Computed values

| crystal | case | theory | remark | net Ir growth per cycle at 400 °C [atoms/nm²] |
|---|---|---|---|---|
| thermal ALD of iridium on Ir(211) with Ir(CH₂CHCH₂)₃ as the precursor, followed by O₂ and then H₂ | doses: 10 Pa for 2 s then 100 Pa for 10 s then 100 Pa for 10 s, with 5 s purges | a mean-field microkinetic model on optB88-vdW//rev-vdW-DF2 (worse than guessing on published processes) | this model missed its lab check; every site acts as a step edge in the model; the precursor already loosens a ligand as it lands; the model has no sink for the precursor's carbon, so any that stays limits growth; unlimited, CVD-like growth from an endless supply of gas, with solid C favoured; the outcome rests on a by-product's vapour pressure, which is very unsure | 44 |